Simulation summary

crystalline Ir3Nb on amorphous Al2O3 with 2 O/nm² between them by r2SCAN (remark: a learned potential made the glass) → Φm of the separated electrode 5.044 eV, work of separation W_sep without relaxation 2.563 J/m^2
Fd-3m NdMg2(110) on P4/nmm LaCuOSe(100) by r²SCAN+rVV10 (remark: this method failed a lab check: work of separation) → ideal work of separation 1.57 J/m^2
film of In(101) on Ta₂C(01−11) by r²SCAN+rVV10 → ideal work of separation 2.21 J/m^2, work of adhesion (lesser of the work of separation and twice the metal surface energy) 1.03 J/m^2, contact angle 0 degrees, interfacial distance 2.28 angstrom
β-Ga2O3/β-Al0.75Ga1.25O3 on β-Ga2O3(010) by a dielectric-dependent hybrid with spin–orbit coupling (remark: this method failed a lab check: barrier for holes) → valence band offset ΔEv (positive if lower in the second layer) -0.008 eV
film of NiWO₄(120) on LiCoO₂(0001) by r²SCAN+rVV10 with HSE06 band edges → valence band offset ΔEv (positive if lower in the substrate) -1.26 eV, conduction band offset ΔEc (positive if lower in the substrate) -1.62 eV
GaP(111)B contacted by ZrTe(11-20) by r²SCAN+rVV10 with HSE06 band edges (remark: this method failed a lab check: a barrier's change between two metals on one substrate) → n-SBH 1.33 eV, p-SBH 0.88 eV
HgCdS (18.75% Hg)/HgZnSe (50% Hg) heterojunction (substrate: InP(001)) by HSE06 with spin–orbit coupling → conduction band offset ΔEc (positive if lower in the first layer) -0.207 eV, valence band offset ΔEv (positive if lower in the second layer) -0.675 eV, calculated bandgap of the first layer 1.727 eV, calculated bandgap of the second layer 0.845 eV
Co(0001) on CaF2(111) (fluorite structure) by r²SCAN+rVV10 with HSE06 band edges → n-SBH 3.74 eV
MoSe2 on In2Se3-down by r²SCAN+rVV10 → areal binding energy 14.45 meV/Å², interlayer distance 3.512 angstrom, dipole-induced potential step at the interface 0.019 eV
P4/mmm PdHg(101) on I4/mmm NbGa3(101) by r²SCAN+rVV10 → ideal work of separation 2.40 J/m^2, shortest interfacial contact distance 2.42 angstrom, work function of the film minus that of the substrate 0.18 eV
crystalline Nb₃TaC₄/a-HfSiO₄ interface, with 7 O/nm² at the interface by r2SCAN (remark: a learned potential made the glass) → Φm of the separated electrode 5.111 eV
RhSn₂/β-Ga₂O₃(100) metal-semiconductor junction by r2SCAN → interface energy 1.39 J/m^2
YPtSb(110) contacted by PtIn₂(110) by r²SCAN+rVV10 with HSE06 band edges (remark: this method failed a lab check: a barrier's change between two metals on one substrate) → n-SBH 0.71 eV, p-SBH -0.06 eV
Nb₅Se₄(100) deposited on Sb₂S₃(100) by r²SCAN+rVV10 (remark: this method failed a lab check: work of separation) → ideal work of separation 0.15 J/m^2
ErAs/Ge(111) metal-semiconductor junction by r2SCAN → interface energy 0.28 J/m^2
MoIr on GaAs(001) by r2SCAN → interface energy 1.49 J/m^2
F-43m InP(100) on Pa-3 RuS2(100) by r²SCAN+rVV10 → ideal work of separation 1.38 J/m^2, shortest interfacial contact distance 2.58 angstrom, interfacial dipole shift -0.50 eV
SiO₂/Si(111) abrupt interface with S substituted for Si, 1.95·10¹⁴ at./cm² by r2SCAN (remark: another sort of site lies lower; energies inside the oxide are probably several eV too high; a lone dopant may differ; an idealized interface; this method failed its lab check) → site energy w.r.t. the main interface site (substitutional, bulk-like Si) 0.69 eV, relative energy ΔE (Si site, Si atomic layer 6, main interface site = 0) 0.66 eV, ΔE (substituting for Si in Si atomic layer 3, relative to the main interface site) 0.67 eV, energy change on moving the impurity from the main interface site to a substitutional site in the second atomic layer of Si 0.00 eV, total energy with the impurity replacing Si in the first atomic layer of Si minus that with it at the main interface site 0.85 eV, E(X_O, interface) − E(X, main interface site) -1.68 eV
Cmcm ZrSi2(010) on Fd-3m MgRh2O4(100) by r²SCAN+rVV10 with HSE06 band edges (remark: this method failed a lab check: a barrier's change between two metals on one substrate) → n-SBH 1.70 eV, p-SBH 1.42 eV
YCu₂/AlGaSb₂(110) metal-semiconductor junction by r²SCAN with HSE06 band edges (remark: this method failed its lab check) → n-SBH 0.33 eV, p-SBH 0.52 eV
Ba₃In₂O₆(001) deposited on Li₃TaO₄(001) by r²SCAN+rVV10 → ideal work of separation 1.57 J/m^2, shortest interfacial contact distance 1.89 angstrom, interfacial dipole shift -1.60 eV
film of Pt₃Sn(111) on tetragonal zirconia-type HfO₂(001) by r²SCAN+rVV10 with HSE06 band edges → n-SBH 2.08 eV
Pnma Cr3C2(001) on Fdd2 Ag2O3(010) by r²SCAN+rVV10 with HSE06 band edges (remark: this method failed a lab check: a barrier's change between two metals on one substrate) → n-SBH 0.35 eV, p-SBH 1.35 eV
amorphous Nd0.6Ta0.4O1.16N0.5 on GaN by r2SCAN (remark: a learned potential made the glass) → dielectric film density 7.386 g/cm³, insulator ε∞ 4.773
film of YNiSb(100) on CuAlTe₂(001) by r²SCAN+rVV10 with HSE06 band edges → valence band offset ΔEv (positive if lower in the substrate) 0.09 eV, conduction band offset ΔEc (positive if lower in the substrate) -1.62 eV
AlAs/GaAs0.625P0.375 on GaAs(001) by HSE06 with spin–orbit coupling → conduction band offset ΔEc (positive if lower in the first layer) 0.111 eV, valence band offset ΔEv (positive if lower in the second layer) -0.477 eV, calculated bandgap of the first layer 1.971 eV, calculated bandgap of the second layer 1.605 eV
CoSn₂/InAs(001) metal-semiconductor junction by r²SCAN with HSE06 band edges (remark: this method failed its lab check) → n-SBH -0.35 eV, p-SBH 0.60 eV
V₃Sb/ZnO(000-1) metal-semiconductor junction by r2SCAN → interface energy -0.32 J/m^2
amorphous La0.8B0.2O1.5 on 4H-SiC by dielectric-dependent PBE0 (remark: a learned potential made the glass) → calculated insulator band gap 5.636 eV
YbHg(110) deposited on ScPtSb(110) by r²SCAN+rVV10 → shortest interfacial contact distance 2.84 angstrom, interfacial dipole shift -0.67 eV
PdS₂(001) deposited on YScO₃(100) by r²SCAN+rVV10 → ideal work of separation 0.47 J/m^2, shortest interfacial contact distance 2.62 angstrom, interfacial dipole shift -0.05 eV
PtCoO₂(01-12) deposited on Ni₃Sn₄(001) by r²SCAN+rVV10 → ideal work of separation 2.00 J/m^2, shortest interfacial contact distance 2.25 angstrom, work function of the film minus that of the substrate 0.76 eV